transition state in the aqueous cleavage of the Si-C bond of Si(OH)3-CH2CH2SiH3 (a cluster model of SiC or SiCO) by water, 3 further explicit waters, in pure water, direct path with no adduct; at this point: Si-O forms, Si-C breaks and 4 H transfers
functional: ωB97M-V/SMD//B3LYP-D4
Wiberg index of the scissile Si–C bond to the leaving group: 0.38
intrinsic atomic orbital partial charge on the central silicon atom: 1.82 e
IAO charge on the leaving C: -0.72 e
Si-O Wiberg bond order (forming bond): 0.57

3C-SiC (F-43m), Be_Si
functional: DFT (r2SCAN)
unpaired-spin count for q = -1: 1
unpaired-spin count for q = -2: 0.0
μ_Be in the PAW sphere at defect charge state q = -1: 0.02 μB

gaseous IrF(NH2)⁺, triplet, cation of: amidofluoroiridium
functional: ωB97M-V//ωB97X-D3(BJ)
electronic energy difference E(quintet) − E(triplet): 0.53 eV

polar dissociation of H2O2(g) to OH⁺ + OH⁻ by electron collision, parent molecule: hydrogen peroxide
functional: r2SCAN-D4//ωB97X-D3(BJ)
remark: not checked against measurements
minimum energy thermochemically required for the reaction at 0 K: 13.31 eV

an adlayer of acac on Ni/Si-terminated NiSi(111), 1.16 nm² cell, acac: acetylacetonate
functional: optB88-vdW//rev-vdW-DF2
remark: not checked against measurements; a wider cell binds a lone adsorbate more strongly
Ē_f per adsorbate (θ = 0.9 nm⁻², zero of energy: CH4(g), H2O(g), H2(g)): 3.13 eV

bare W(110) surface versus an amorphous Si3N4 surface with 4.3 NH2 per nm² and 4.3 NH per nm², initial uptake of (cyclopentadienyl)trimethoxohafnium after the inhibitor aniline (100 Pa; a full layer wherever it stays), under 10 Pa of precursor
functional: transition-state theory on optB88-vdW//r2SCAN+rVV10 (no better than guessing on published processes)
remark: r2SCAN+rVV10 missed its lab check on sticking probabilities; first steps on ideal surfaces, not a film's selectivity; one patch of a glass that a learned potential made; the slab has a lower form; this approach missed its lab check on selectivity; uptake on W(110) is rough
decadic logarithm of the uptake rate ratio r(W(110))/r(Si3N4) at 150 °C: -0.6
decadic logarithm of the uptake rate ratio r(W(110))/r(Si3N4) at 250 °C: -1.5
decadic logarithm of the uptake rate ratio r(W(110))/r(Si3N4) at 350 °C: -1.7

CuAl2 (I4/mcm), P_i, in 1 bar PH3 + 1 bar H2, provided no compound precipitates
functional: PBEsol on rescaled r2SCAN geometries
remark: not checked against measurements
base-10 logarithm of the solid solubility of phosphorus at 100 °C in atoms per matrix atom: -11.8
base-10 logarithm of the solid solubility of phosphorus at 400 °C in atoms per matrix atom: -6.0
base-10 logarithm of the solid solubility of phosphorus at 800 °C in atoms per matrix atom: -3.2

diamond cubic Si, N_i–O_i, charge 0, spin 1/2, about Cs symmetry, nucleus: Si with 4 Si at 2.34 to 2.36 Å, 3.78 Å from the atom with the most spin, mean of 2 alike
functional: r2SCAN on HSE06 geometries
remark: this charge is never the stable one; the isotropic part lacks core polarization
Si-29 contact hyperfine constant: -26.3 MHz
silicon-29 dipolar hyperfine coupling constant (A∥ − A_iso)/2: -3.57 MHz

HfO2:Sm (Pca2₁, 6.25% cation-site substitution, 1.56% of O sites vacant for charge balance), stress-free, one Hf30Sm2O63 SQS, monodomain, 1 = long axis, 3 = polarization direction with fluorite as the nonpolar reference
functional: r2SCAN+rVV10
remark: not checked against measurements
elastic constant C11: 380 GPa
elastic constant C22: 389 GPa
elastic constant C33: 383 GPa
elastic constant C23: 127 GPa
elastic constant C13: 116 GPa
elastic constant C12: 149 GPa

amorphous Si3N4 with 4.3 NH2 and 4.3 NH per nm², carrying the product of RuO4 → RuO4* (with new covalent bonds), H2 adsorbed, 1.16 nm² cell
functional: optB88-vdW//r2SCAN+rVV10
remark: not checked against measurements; one patch of a glass that a learned potential made; the precursor's own reaction is doubtful; the slab has a lower form
molecular adsorption energy (negative if bound): -0.11 eV

gas-phase reaction PH2(tBu) → PH2 + tBu
functional: ωB97M(2)//PBE0-D3(BJ)
bond dissociation enthalpy (BDE) at 298 K: 284.2 kJ/mol

alpha-Al2O3, Se_O, net spin 1 μB at charge +3 and 0 μB at charge +2, in a metastable form at charge +3 and +2
functional: hybrid DFT (HSE06)
remark: one charge is never the lowest (negative U); one vibration describes it poorly; such values missed their lab check
dimensionless Huang–Rhys coupling constant S for the defect relaxing in charge state +3 from its charge +2 geometry: 67
effective phonon energy ħΩ in charge state +3, along the +3/+2 configuration coordinate: 25 meV
dimensionless Huang–Rhys coupling constant S for the defect relaxing in charge state +2 from its charge +3 geometry: 75
effective phonon energy ħΩ in charge state +2, along the +3/+2 configuration coordinate: 26 meV
emission linewidth at 0 K for electron capture by the +3 charge state: 0.58 eV

amorphous SiO2 with 2.1 OSiMe3/nm² and 2.1 OH/nm², band of the antisymmetric Si-O stretch of OH bonded to Si (mixed with the motion of the slab's own bonds; one mode per cell), lateral cell size 1.5 nm²
functional: r2SCAN+rVV10
remark: not checked against measurements; one small patch, and a learned potential made the glass
out-of-plane IR intensity per cell: 4.8 km/mol

the reaction CH2CCH* → CHCCH* + H* on Ru(10-11)
functional: rev-vdW-DF2
breaking C-H bond distance at the TS: 1.57 Å
abs(ν_imag) at the TS, rigid slab: 897 1/cm
net Bader charge of the adsorbate at the transition state: -0.75 e
zero-point vibrational energy correction to the forward reaction barrier: -0.13 eV

clean Ir(111) surface, surface Ir atom (bonded to 9 Ir, and to Ti of the adsorbate; 0.1 Å above the adsorbate-free surface's top heavy atom) beside intact adsorbed TiCl4, at a coverage of 0.98/nm²
functional: r2SCAN on r2SCAN+rVV10 geometries
Ir Bader charge (ground state): -0.37 e
Ir Bader charge (core-hole state, incl. hole charge): -0.49 e

2×1-reconstructed Ge(100) slab with both atoms of every dimer singly H-terminated, Cl atom (in ClMoO2; bonded to Mo) of the adsorbed product of the step Ge-H* + MoO2Cl2 → Ge-MoO2Cl* + HCl, at a coverage of 0.78/nm²
functional: PBEsol ΔSCF on r2SCAN+rVV10 geometries
remark: not checked against measurements; the product may have lower forms; less sure, as electrons probably drifted into a level that the hole pulls down
Cl 2p3/2 core-electron binding energy shift (ΔCEBE) relative to Cl bound to Mo in an isolated MoO2Cl2 molecule: -2.80 eV